{"formula": "methylated amorphous SiO2 (a model of SiOCH), with 2.8 Si-CH3 and 1.4 OH per nm², carrying the product of O-H* + CoCp2 → O-Co(C5H5)* + CpH", "case": "reaction Co(C5H5)* + H2 → CoH* + CpH, in-plane cell area 1.45 nm²", "xc": "ωB97M-V//r2SCAN+rVV10", "remark": "not checked against measurements; one patch of a glass that a learned potential made; the precursor's own reaction is doubtful; the slab may have a lower form", "energy of the adsorbed products relative to the separated reactants [eV]": 0.90, "energy of the separated products relative to the separated reactants [eV]": 1.95, "product desorption energy [eV]": 1.05}
{"formula": "TiN(111), with a full layer of O in the places of the next N, and H on one O in three, carrying the product of O-H* + Ru(tmm)(CO)3 → O-Ru(CO)3(tmm·H)*", "case": "reaction Ru(CO)3(tmm·H)* + H2 → RuH(CO)3* + tmm·H2, in-plane cell area 0.93 nm²", "xc": "optB88-vdW//r2SCAN+rVV10", "remark": "not checked against measurements; other bonds change too; the precursor's own reaction is doubtful; the reference surface relaxed to a lower form", "energy of the adsorbed products relative to the separated reactants [eV]": -0.50, "product desorption energy [eV]": 1.58}
{"formula": "amorphous WO3 with 4.1 OH per nm² (a model of tungsten's native oxide), carrying the product of Ru(PhEt)(Et-chd) → Ru(PhEt)* + Et-chd", "case": "reaction Ru(PhEt)* + H2 → RuH(PhEt)* + H* (with that H on an atom that held the fragment), 1.46 nm² cell", "xc": "optB88-vdW//r2SCAN+rVV10", "remark": "not checked against measurements; its electronic state is in doubt; one patch of a glass that a learned potential made; the precursor's own reaction is doubtful", "energy of the adsorbed products relative to the separated reactants [eV]": -0.19}
{"formula": "bare W(110)", "case": "reaction Hf(MeCp)2Me2 → C14H19Hf* + H* (by C-H scission; Hf(MeCp)2Me2 = dimethylbis(methylcyclopentadienyl)hafnium) at a full inhibitor layer of acetic acid (bound by AcOH → C2H3O2* + ½ H2; 7.4 per nm²), less one molecule per cell,, 1.48 nm² cell", "xc": "rev-vdW-DF2//r2SCAN+rVV10", "remark": "not checked against measurements; a product has no bond to the surface, and might desorb", "energy of the adsorbed products relative to the separated reactants [eV]": 0.87}